| formula | space group | system | functional | remark | result |
|---|---|---|---|---|---|
| adsorbate-free W(110) | - | C atom (bonded to 3 H and N, and to W of the surface) of intact adsorbed Ta(NMe2)5, adsorbate coverage of 0.88 per nm² | r²SCAN on r²SCAN+rVV10 geometries | partly dissociated, with a bond stretched by over 18%; at best metastable, as a reacted form is lower | Bader atomic charge q(C) in the electronic ground state 0.23 e; final-state Bader charge of C, including the core-hole charge -0.84 e; increase in the adsorbate's Bader electron population with the core hole (an overestimate of the charge transfer) 0.64 |
| bare 4H-SiC(11-20) | - | C atom (bonded to 3 H and C) of intact adsorbed acetic acid, coverage 0.93 per nm² | r²SCAN on r²SCAN+rVV10 geometries | at best metastable, as a reacted form is lower | Bader atomic charge q(C) in the electronic ground state 0.03 e; final-state Bader charge of C, including the core-hole charge -1.10 e; increase in the adsorbate's Bader electron population with the core hole (an overestimate of the charge transfer) 0.30 |
| bare Ru(0001) | - | C atom (in C14H18Ru; bonded to 3 C and Ru) of reacted Ru(EtCp)2 (rearranged), coverage 0.99 per nm² | r²SCAN on r²SCAN+rVV10 geometries | other products may be lower; a charge-transfer final state, so the main line may lie higher | final-state Bader charge of C, including the core-hole charge -1.21 e; increase in the adsorbate's Bader electron population with the core hole (an overestimate of the charge transfer) 0.85 |
| added carbon atom in amorphous Ta₅₀C₂₅N₂₅ | - | in one cell, at the highest saddle of the easiest endless path, with nearby atoms N 1.92, Ta 2.10, Ta 2.16, Ta 2.18, Ta 2.33 Å away | r²SCAN | a learned potential made the glass | C Bader charge -1.07 e; approximate volume change per added C atom 2.6 Å3; maximum host-atom displacement d_max (found for tantalum) 1.03 angstrom |
| hydroxylated (-111) surface of monoclinic HfO₂ (2.3 terminal OH/nm², 2.3 bridging OH/nm², 2.3 H₂O/nm²) | - | C atom (in C2H6Ga; bonded to 3 H and Ga; one of 2 alike) of the adsorbed product of the step O-H* + GaMe3 → O-GaMe2* + CH4, adsorbate coverage of 0.76 per nm² | r²SCAN on r²SCAN+rVV10 geometries | the product may have lower forms | Bader atomic charge q(C) in the electronic ground state -0.39 e; final-state Bader charge of C, including the core-hole charge -1.19 e; increase in the adsorbate's Bader electron population with the core hole (an overestimate of the charge transfer) 0.13; range (max − min) of C 1s shifts over like atoms in the initial-state approximation 0.21 eV |
| bare Cu(111) | - | C atom (in C11H10Co2O5; bonded to H, C and 2 Co) of the adsorbed product of the step CCTBA → CO* + C11H10Co2O5* (CCTBA dissociates at its Co-C bond), coverage 1.14 per nm² | r²SCAN on r²SCAN+rVV10 geometries | the product may have lower forms | Bader atomic charge q(C) in the electronic ground state -0.31 e; final-state Bader charge of C, including the core-hole charge -1.26 e; increase in the adsorbate's Bader electron population with the core hole (an overestimate of the charge transfer) 0.88 |
| low-cristobalite SiO₂ (101) facet terminated by single silanols at 4.9/nm² | - | C atom (in C8H21HfN2S; bonded to 3 H and C; one of 4 alike) of the adsorbed product of the step O-Hf(NEt2)3* + H2S → O-Hf(NEt2)2(SH)* + HNEt2 (earlier: Hf(NEt2)4 binds at O-H and loses NEt2 as HNEt2), adsorbate coverage of 0.61 per nm² | r²SCAN on r²SCAN+rVV10 geometries | the product may have lower forms | Bader atomic charge q(C) in the electronic ground state -0.03 e; final-state Bader charge of C, including the core-hole charge -1.10 e; increase in the adsorbate's Bader electron population with the core hole (an overestimate of the charge transfer) 0.09; range (max − min) of C 1s shifts over like atoms in the initial-state approximation 0.36 eV |
| Si(100)-(2×1), with one OH and one H on each dimer, and every OH on the same side of the row | - | C atom (bonded to 2 H, N and C; one of 4 alike) of intact adsorbed Hf(NEtMe)4, coverage 0.42 per nm² | r²SCAN on r²SCAN+rVV10 geometries | the surface is metastable, as it has a lower form; at best metastable, as a reacted form is lower | Bader atomic charge q(C) in the electronic ground state 0.39 e; final-state Bader charge of C, including the core-hole charge -0.73 e; increase in the adsorbate's Bader electron population with the core hole (an overestimate of the charge transfer) 0.09; range (max − min) of C 1s shifts over like atoms in the initial-state approximation 0.25 eV |
| clean Ge(100)-p(2×2) with buckled dimers | - | C atom (in CH3; bonded to 3 H, and to Ge of the surface; one of 2 alike) of the adsorbed product of the step AlMe2* → AlMe* + Me* (earlier: AlMe3 monomer dissociates at its bond to Me), adsorbate coverage of 0.78 per nm² | r²SCAN on r²SCAN+rVV10 geometries | the product may have lower forms | Bader atomic charge q(C) in the electronic ground state -0.41 e; final-state Bader charge of C, including the core-hole charge -1.19 e; increase in the adsorbate's Bader electron population with the core hole (an overestimate of the charge transfer) 0.42; range (max − min) of C 1s shifts over like atoms in the initial-state approximation 0.12 eV |
| alpha-aluminum oxide | R-3c | carbon–germanium defect pair (CAl–GeAl), charge 0, atom: C with 3 O at 1.50 to 1.51 Å and 1 Al at 2.10 Å, part of the defect | r²SCAN | - | ground-state q_Bader(C) 0.81 e |
| OH-covered β-Ga₂O₃(010) (terminal hydroxyl density 5.8 nm⁻², bridging hydroxyl density 5.8 nm⁻²) | - | C atom (in C2H3O2; bonded to 2 O and C) of the adsorbed product of the step OH* + AcOH → OAc* + H2O, adsorbate coverage of 0.73 per nm² | r²SCAN on r²SCAN+rVV10 geometries | the product may have lower forms; less sure, as electrons probably drifted into a level that the hole pulls down | final-state Bader charge of C, including the core-hole charge 0.41 e; increase in the adsorbate's Bader electron population with the core hole (an overestimate of the charge transfer) 0.21 |
| AlN(10-10), with one OH on each top Al and one H on each top N | - | C atom (in C6H18N3Ti; bonded to 3 H and N; one of 6 alike) of the adsorbed product of the step O-H* + Ti(NMe2)4 → O-Ti(NMe2)3* + HNMe2, coverage 1.08 per nm² | r²SCAN on r²SCAN+rVV10 geometries | the surface is metastable, as it has a lower form; the product may have lower forms | Bader atomic charge q(C) in the electronic ground state 0.40 e; final-state Bader charge of C, including the core-hole charge -0.75 e; increase in the adsorbate's Bader electron population with the core hole (an overestimate of the charge transfer) 0.12; range (max − min) of C 1s shifts over like atoms in the initial-state approximation 0.42 eV |
| clean TiN(100) surface | - | C atom (bonded to F, and to N and 2 Ti of the surface) of intact adsorbed CF, adsorbate coverage of 0.86 per nm² | r²SCAN on r²SCAN+rVV10 geometries | at best metastable, as a reacted form is lower | Bader atomic charge q(C) in the electronic ground state 0.40 e; final-state Bader charge of C, including the core-hole charge -0.26 e; increase in the adsorbate's Bader electron population with the core hole (an overestimate of the charge transfer) 1.40 |
| bare Al(111) | - | C atom (bonded to 2 C and O, and to Al of the surface) of intact adsorbed hexafluoroacetylacetone (enol), coverage 0.91 per nm² | r²SCAN on r²SCAN+rVV10 geometries | - | Bader atomic charge q(C) in the electronic ground state -0.03 e; final-state Bader charge of C, including the core-hole charge -0.74 e; increase in the adsorbate's Bader electron population with the core hole (an overestimate of the charge transfer) 0.52 |
| pristine monoclinic ZrO₂(001) | - | C atom (in CH3O; bonded to 3 H and O) of reacted MeOH (split into CH3O (on Zr) and H (on O)), adsorbate coverage of 0.93 per nm² | r²SCAN on r²SCAN+rVV10 geometries | the surface is metastable, as it has a lower form; other products may be lower | Bader atomic charge q(C) in the electronic ground state 0.52 e; final-state Bader charge of C, including the core-hole charge -0.55 e; increase in the adsorbate's Bader electron population with the core hole (an overestimate of the charge transfer) 0.19 |
| Ir(111), with a quarter layer of O in fcc hollows (2×2) | - | C atom (in C4H11NSi; bonded to 3 H and C; one of 2 alike) of reacted SiH3(NEt2) (split into C4H11NSi (on Ir and O), OH (with O from the slab, with no bond to the surface) and H (on Ir)), coverage 0.98 per nm² | r²SCAN on r²SCAN+rVV10 geometries | other products may be lower; the hole is probably overscreened in this small cell | final-state Bader charge of C, including the core-hole charge -1.11 e; increase in the adsorbate's Bader electron population with the core hole (an overestimate of the charge transfer) 0.47 |
| adsorbate-free Ta(110) | - | C atom (bonded to 3 H and Si; one of 5 alike) of intact adsorbed SiMe3(NHSiMe3), adsorbate coverage of 0.81 per nm² | r²SCAN on r²SCAN+rVV10 geometries | the hole is probably overscreened in this small cell; a charge-transfer final state, so the main line may lie higher | final-state Bader charge of C, including the core-hole charge -1.40 e; increase in the adsorbate's Bader electron population with the core hole (an overestimate of the charge transfer) 0.48 |
| OH-terminated amorphous Ta₂O₅ (4.7 OH nm⁻²) | - | C atom (in C4H13N2OTi; bonded to 3 H and N; C-N 1.47 Å; one of 2 alike) of the adsorbed product of the step O-Ti(NMe2)3* + H2O → O-Ti(NMe2)2(OH)* + HNMe2 (earlier: Ti(NMe2)4 binds at O-H and loses NMe2 as HNMe2), adsorbate coverage of 0.79 per nm² | r²SCAN on r²SCAN+rVV10 geometries | one small patch, and a learned potential made the glass; the surface is metastable, as it has a lower form; the product may have lower forms | Bader atomic charge q(C) in the electronic ground state 0.28 e; final-state Bader charge of C, including the core-hole charge -0.77 e; increase in the adsorbate's Bader electron population with the core hole (an overestimate of the charge transfer) 0.17 |
| bare GaAs(110) | - | C atom (bonded to H, 2 C and Hf; one of 5 alike) of intact adsorbed HfCp(NMe2)3, coverage 0.74 per nm² | r²SCAN on r²SCAN+rVV10 geometries | - | Bader atomic charge q(C) in the electronic ground state -0.27 e; final-state Bader charge of C, including the core-hole charge -1.33 e; increase in the adsorbate's Bader electron population with the core hole (an overestimate of the charge transfer) 0.14; range (max − min) of C 1s shifts over like atoms in the initial-state approximation 0.15 eV |
| clean GaN(10-10) surface | - | C atom (bonded to H and 2 C, and to Ga of the surface; one of 2 alike) of intact adsorbed MgCp2, adsorbate coverage of 1.01 per nm² | r²SCAN on r²SCAN+rVV10 geometries | partly dissociated, with a bond stretched by over 18% | Bader atomic charge q(C) in the electronic ground state -0.41 e; final-state Bader charge of C, including the core-hole charge -1.33 e; increase in the adsorbate's Bader electron population with the core hole (an overestimate of the charge transfer) 0.29; range (max − min) of C 1s shifts over like atoms in the initial-state approximation 0.06 eV |
| β-Si3N4(10-10) with 4.5 NH2 and 4.5 NH per nm² | - | C atom (bonded to 2 H, C and Zn; one of 2 alike) of intact adsorbed ZnEt2, coverage 0.76 per nm² | r²SCAN on r²SCAN+rVV10 geometries | - | Bader atomic charge q(C) in the electronic ground state -0.26 e; final-state Bader charge of C, including the core-hole charge -1.11 e; increase in the adsorbate's Bader electron population with the core hole (an overestimate of the charge transfer) 0.12; range (max − min) of C 1s shifts over like atoms in the initial-state approximation 0.08 eV |
| trigonal divanadium nitride (V₂N) | P-31m | bound C–vacancy pair, with the vacancy on the N site,, energetically preferred N site, 6 V in the coordination shell of C | r²SCAN | - | Bader charge on C -1.85 e; volume of the C atom's Bader basin 10.5 Å3 |
| adsorbate-free Mo(110) | - | C atom (bonded to 2 H, N and C) of intact adsorbed HNEtMe, adsorbate coverage of 0.89 per nm² | r²SCAN on r²SCAN+rVV10 geometries | - | Bader atomic charge q(C) in the electronic ground state 0.36 e; final-state Bader charge of C, including the core-hole charge -0.78 e; increase in the adsorbate's Bader electron population with the core hole (an overestimate of the charge transfer) 0.40 |
| clean Cu₂O(111) surface | - | C atom (in C2H5; bonded to 3 H and C) of reacted AlEt3 (split into C4H10Al (on Cu and O) and C2H5O (with O from the slab, with no bond to the surface)), adsorbate coverage of 0.81 per nm² | r²SCAN on r²SCAN+rVV10 geometries | another termination may be more stable; the surface is metastable, as it has a lower form; other products may be lower | Bader atomic charge q(C) in the electronic ground state 0.00 e; final-state Bader charge of C, including the core-hole charge -1.12 e; increase in the adsorbate's Bader electron population with the core hole (an overestimate of the charge transfer) 0.18 |